Calculated properties

According to HSE06 on r²SCAN+rVV10 geometries, a Pca2_1 ZrO2 (111) slab in vacuum (2 cation layers) (polar axis [001], adsorbed species: OH⁻ (positive face) and H⁺ (negative face), 1 each per 46 Å²) (remark: not checked against measurements; sensitive to the arrangement of H; the k-mesh can miss a band edge) has an ionization energy I at the face with positive polarization charge of 7.26 eV, an ionisation potential at the negatively polarised face of 6.92 eV, an electron affinity χ of the positively poled surface of 2.14 eV, an E_vac − E_CBM at the negative polar face of 1.79 eV and a calculated band gap (counting any surface states) of 5.12 eV.
At the one-shot HSE06 on r²SCAN+rVV10 orbitals and geometries level, a free-standing (100) film of 7 cation layers cut from tetragonal (P42/nmc) HfO2 (indexed on a 3.6 × 3.6 × 5.2 Å cell, bare) (remark: not checked against measurements; the k-mesh can miss a band edge) shows a two-surface average ionization energy (IE) of 6.42 eV, an average electron affinity (EA) of the top and bottom surfaces of 1.28 eV and a calculated band gap (counting any surface states) of 5.14 eV.
According to one-shot HSE06 on r²SCAN+rVV10 orbitals and geometries, a slab model of the monoclinic Hf0.5Zr0.5O2 (-111) surface (P21/c, free-standing, 5 cation layers) (layered Hf/Zr ordering, 2 adsorbed H2O per face, 44 Å² surface cell) (remark: not checked against measurements; sensitive to the arrangement of H; the k-mesh can miss a band edge) has an ionisation energy I measured to the upper of the slab's two vacuum levels of 7.32 eV, an ionisation potential referenced to the lower of the two faces' vacuum levels of 7.27 eV, an electron affinity (EA) at the higher-vacuum-level face of 1.80 eV, an electron affinity relative to the lower of the film's two vacuum levels of 1.74 eV and a calculated band gap (counting any surface states) of 5.53 eV.